- Lu2Mo3O12 [C2/c, No. 15]: r2SCAN rms displacement u_rms of O along [100] at T = 298 K 0.097 angstrom, rms displacement of O along the b axis at 298 K 0.098 angstrom, rms displacement of O along c at 298 K 0.098 angstrom
- MgCr2SnSe6 [R3, No. 146]: r2SCAN rms displacement of Se along c at 298 K 0.093 angstrom, square root of the mean-square displacement (MSD) of Se along an axis normal to c at 298 K 0.085 angstrom
- BiMnO(AsO4) [P-1, No. 2]: r2SCAN+U rms displacement u_rms of As along [100] at T = 298 K 0.084 angstrom, rms displacement of As along the b axis at 298 K 0.079 angstrom, rms displacement of As along c at 298 K 0.080 angstrom, rms displacement u_rms of O along [100] at T = 298 K 0.102 angstrom, rms displacement of O along the b axis at 298 K 0.104 angstrom, rms displacement of O along c at 298 K 0.107 angstrom
- SrMnSi2O6 [C2/c, No. 15]: r2SCAN+U rms displacement u_rms of Sr along [100] at T = 298 K 0.109 angstrom, rms displacement of Sr along the b axis at 298 K 0.074 angstrom, rms displacement of Sr along c at 298 K 0.089 angstrom, rms displacement u_rms of Mn along [100] at T = 298 K 0.084 angstrom, rms displacement of Mn along the b axis at 298 K 0.078 angstrom, rms displacement of Mn along c at 298 K 0.075 angstrom
- Mn2PtSe6 [C2/m, No. 12]: r2SCAN+rVV10 rms displacement u_rms of Se along [100] at T = 298 K 0.103 angstrom, rms displacement of Se along the b axis at 298 K 0.091 angstrom, rms displacement of Se along c at 298 K 0.098 angstrom
- Ac2NI2Cl [Ibam, No. 72]: r2SCAN+rVV10 rms displacement u_rms of Ac along [100] at T = 298 K 0.098 angstrom, rms displacement of Ac along the b axis at 298 K 0.101 angstrom, rms displacement of Ac along c at 298 K 0.084 angstrom, rms displacement u_rms of N along [100] at T = 298 K 0.100 angstrom, rms displacement of N along the b axis at 298 K 0.104 angstrom, rms displacement of N along c at 298 K 0.083 angstrom
- artroeite (PbAl(OH)2F3): r2SCAN+rVV10 rms displacement u_rms of O along [100] at T = 298 K 0.087 angstrom, rms displacement of O along the b axis at 298 K 0.114 angstrom, rms displacement of O along c at 298 K 0.096 angstrom, rms displacement u_rms of H along [100] at T = 298 K 0.114 angstrom, rms displacement of H along the b axis at 298 K 0.162 angstrom, rms displacement of H along c at 298 K 0.163 angstrom
- La2AgAlTe5 [Cmc2_1, No. 36]: r2SCAN+rVV10 rms displacement u_rms of Ag along [100] at T = 298 K 0.164 angstrom, rms displacement of Ag along the b axis at 298 K 0.197 angstrom, rms displacement of Ag along c at 298 K 0.252 angstrom, rms displacement u_rms of La along [100] at T = 298 K 0.091 angstrom, rms displacement of La along the b axis at 298 K 0.121 angstrom, rms displacement of La along c at 298 K 0.108 angstrom
- β-Cs2SO4: r2SCAN rms displacement u_rms of Cs along [100] at T = 298 K 0.148 angstrom, rms displacement of Cs along the b axis at 298 K 0.141 angstrom, rms displacement of Cs along c at 298 K 0.142 angstrom, rms displacement u_rms of S along [100] at T = 298 K 0.123 angstrom, rms displacement of S along the b axis at 298 K 0.118 angstrom, rms displacement of S along c at 298 K 0.118 angstrom
- Ga4SnSb2Te [I-42m, No. 121]: r2SCAN+rVV10 rms displacement of Ga along c at 298 K 0.114 angstrom, square root of the mean-square displacement (MSD) of Ga along an axis normal to c at 298 K 0.114 angstrom, rms displacement of Sn along c at 298 K 0.108 angstrom, square root of the mean-square displacement (MSD) of Sn along an axis normal to c at 298 K 0.109 angstrom, rms displacement of Sb along c at 298 K 0.105 angstrom, square root of the mean-square displacement (MSD) of Sb along an axis normal to c at 298 K 0.104 angstrom
- CaPt3O6 [Cmmm, No. 65]: r2SCAN rms displacement u_rms of Ca along [100] at T = 298 K 0.093 angstrom, rms displacement of Ca along the b axis at 298 K 0.072 angstrom, rms displacement of Ca along c at 298 K 0.068 angstrom, rms displacement u_rms of Pt along [100] at T = 298 K 0.049 angstrom, rms displacement of Pt along the b axis at 298 K 0.051 angstrom, rms displacement of Pt along c at 298 K 0.054 angstrom
- beta-CdC2O4: r2SCAN rms displacement u_rms of O along [100] at T = 298 K 0.120 angstrom, rms displacement of O along the b axis at 298 K 0.122 angstrom, rms displacement of O along c at 298 K 0.128 angstrom
- YVO3 [C2/c, No. 15]: r2SCAN+U rms displacement u_rms of Y along [100] at T = 298 K 0.072 angstrom, rms displacement of Y along the b axis at 298 K 0.072 angstrom, rms displacement of Y along c at 298 K 0.072 angstrom, rms displacement u_rms of V along [100] at T = 298 K 0.060 angstrom, rms displacement of V along the b axis at 298 K 0.058 angstrom, rms displacement of V along c at 298 K 0.060 angstrom
- CuRhF6 [R-3]: r2SCAN rms displacement of Cu along c at 298 K 0.073 angstrom, square root of the mean-square displacement (MSD) of Cu along an axis normal to c at 298 K 0.079 angstrom, rms displacement of Rh along c at 298 K 0.068 angstrom, square root of the mean-square displacement (MSD) of Rh along an axis normal to c at 298 K 0.074 angstrom, rms displacement of F along c at 298 K 0.105 angstrom, square root of the mean-square displacement (MSD) of F along an axis normal to c at 298 K 0.099 angstrom
- Rb2Cu(H2P2O7)2·2H2O [P-1, No. 2]: r2SCAN rms displacement u_rms of O along [100] at T = 298 K 0.145 angstrom, rms displacement of O along the b axis at 298 K 0.160 angstrom, rms displacement of O along c at 298 K 0.144 angstrom
- Rb4In2S5 [P-1, No. 2]: r2SCAN+rVV10 rms displacement u_rms of Rb along [100] at T = 298 K 0.235 angstrom, rms displacement of Rb along the b axis at 298 K 0.162 angstrom, rms displacement of Rb along c at 298 K 0.169 angstrom, rms displacement u_rms of In along [100] at T = 298 K 0.139 angstrom, rms displacement of In along the b axis at 298 K 0.127 angstrom, rms displacement of In along c at 298 K 0.121 angstrom
- AlWO4 [P2_1/c, No. 14]: r2SCAN+U rms displacement u_rms of Al along [100] at T = 298 K 0.058 angstrom, rms displacement of Al along the b axis at 298 K 0.063 angstrom, rms displacement of Al along c at 298 K 0.062 angstrom, rms displacement u_rms of W along [100] at T = 298 K 0.050 angstrom, rms displacement of W along the b axis at 298 K 0.050 angstrom, rms displacement of W along c at 298 K 0.052 angstrom
- Ga2VMoO6 [C2/c]: r2SCAN+U rms displacement u_rms of Ga along [100] at T = 298 K 0.065 angstrom, rms displacement of Ga along the b axis at 298 K 0.072 angstrom, rms displacement of Ga along c at 298 K 0.076 angstrom, rms displacement u_rms of V along [100] at T = 298 K 0.067 angstrom, rms displacement of V along the b axis at 298 K 0.066 angstrom, rms displacement of V along c at 298 K 0.064 angstrom
- CsRbVS3 [C2/m, No. 12]: r2SCAN+rVV10 rms displacement u_rms of V along [100] at T = 298 K 0.122 angstrom, rms displacement of V along the b axis at 298 K 0.120 angstrom, rms displacement of V along c at 298 K 0.119 angstrom, rms displacement u_rms of S along [100] at T = 298 K 0.150 angstrom, rms displacement of S along the b axis at 298 K 0.160 angstrom, rms displacement of S along c at 298 K 0.147 angstrom
- ordered Hg0.5Zn0.5S [I-42d, No. 122]: r2SCAN rms displacement of Hg along c at 298 K 0.166 angstrom, square root of the mean-square displacement (MSD) of Hg along an axis normal to c at 298 K 0.149 angstrom, rms displacement of Zn along c at 298 K 0.114 angstrom, square root of the mean-square displacement (MSD) of Zn along an axis normal to c at 298 K 0.115 angstrom, rms displacement of S along c at 298 K 0.109 angstrom, square root of the mean-square displacement (MSD) of S along an axis normal to c at 298 K 0.107 angstrom
- WMn2B4 [Immm, No. 71]: r2SCAN rms displacement u_rms of W along [100] at T = 298 K 0.044 angstrom, rms displacement of W along the b axis at 298 K 0.046 angstrom, rms displacement of W along c at 298 K 0.046 angstrom, rms displacement u_rms of Mn along [100] at T = 298 K 0.055 angstrom, rms displacement of Mn along the b axis at 298 K 0.053 angstrom, rms displacement of Mn along c at 298 K 0.049 angstrom
- Ba2MgSbAs [Cmc21]: r2SCAN+rVV10 rms displacement u_rms of Ba along [100] at T = 298 K 0.114 angstrom, rms displacement of Ba along the b axis at 298 K 0.119 angstrom, rms displacement of Ba along c at 298 K 0.130 angstrom, rms displacement u_rms of Mg along [100] at T = 298 K 0.101 angstrom, rms displacement of Mg along the b axis at 298 K 0.128 angstrom, rms displacement of Mg along c at 298 K 0.135 angstrom
- BiCr3(BO3)4 [R32]: r2SCAN+U rms displacement of O along c at 298 K 0.089 angstrom, square root of the mean-square displacement (MSD) of O along an axis normal to c at 298 K 0.074 angstrom
- Cu2NiMn3O8 [R-3m, No. 166]: r2SCAN+U rms displacement of O along c at 298 K 0.074 angstrom, square root of the mean-square displacement (MSD) of O along an axis normal to c at 298 K 0.077 angstrom
- CrV3Se6 [P-1, No. 2]: r2SCAN rms displacement u_rms of Se along [100] at T = 298 K 0.084 angstrom, rms displacement of Se along the b axis at 298 K 0.087 angstrom, rms displacement of Se along c at 298 K 0.093 angstrom
- Sr2ZnGe2O7 [P-421m]: r2SCAN rms displacement of O along c at 298 K 0.092 angstrom, square root of the mean-square displacement (MSD) of O along an axis normal to c at 298 K 0.118 angstrom
- Sr6YSc(BO3)6 [R-3, No. 148]: r2SCAN rms displacement of Sr along c at 298 K 0.085 angstrom, square root of the mean-square displacement (MSD) of Sr along an axis normal to c at 298 K 0.088 angstrom, rms displacement of Y along c at 298 K 0.069 angstrom, square root of the mean-square displacement (MSD) of Y along an axis normal to c at 298 K 0.075 angstrom, rms displacement of Sc along c at 298 K 0.066 angstrom, square root of the mean-square displacement (MSD) of Sc along an axis normal to c at 298 K 0.072 angstrom
- Sc2(SeO3)(SeO4)(TeO3) [P2_1/c, No. 14]: r2SCAN rms displacement u_rms of Se along [100] at T = 298 K 0.085 angstrom, rms displacement of Se along the b axis at 298 K 0.092 angstrom, rms displacement of Se along c at 298 K 0.095 angstrom, rms displacement u_rms of O along [100] at T = 298 K 0.110 angstrom, rms displacement of O along the b axis at 298 K 0.121 angstrom, rms displacement of O along c at 298 K 0.131 angstrom
- BaMnSbF [P4/nmm]: r2SCAN+rVV10 rms displacement of Ba along c at 298 K 0.108 angstrom, square root of the mean-square displacement (MSD) of Ba along an axis normal to c at 298 K 0.092 angstrom, rms displacement of Mn along c at 298 K 0.106 angstrom, square root of the mean-square displacement (MSD) of Mn along an axis normal to c at 298 K 0.102 angstrom, rms displacement of Sb along c at 298 K 0.099 angstrom, square root of the mean-square displacement (MSD) of Sb along an axis normal to c at 298 K 0.095 angstrom
- LaAuGe [P6_3mc, No. 186]: r2SCAN rms displacement of La along c at 298 K 0.087 angstrom, square root of the mean-square displacement (MSD) of La along an axis normal to c at 298 K 0.092 angstrom, rms displacement of Au along c at 298 K 0.112 angstrom, square root of the mean-square displacement (MSD) of Au along an axis normal to c at 298 K 0.086 angstrom, rms displacement of Ge along c at 298 K 0.127 angstrom, square root of the mean-square displacement (MSD) of Ge along an axis normal to c at 298 K 0.080 angstrom
- Ta5N6 [P6_3/mcm, No. 193]: r2SCAN rms displacement of Ta along c at 298 K 0.050 angstrom, square root of the mean-square displacement (MSD) of Ta along an axis normal to c at 298 K 0.050 angstrom, rms displacement of N along c at 298 K 0.059 angstrom, square root of the mean-square displacement (MSD) of N along an axis normal to c at 298 K 0.058 angstrom
- AgScSnS4 [Imma, No. 74]: r2SCAN rms displacement u_rms of Sn along [100] at T = 298 K 0.108 angstrom, rms displacement of Sn along the b axis at 298 K 0.089 angstrom, rms displacement of Sn along c at 298 K 0.099 angstrom, rms displacement u_rms of S along [100] at T = 298 K 0.102 angstrom, rms displacement of S along the b axis at 298 K 0.095 angstrom, rms displacement of S along c at 298 K 0.100 angstrom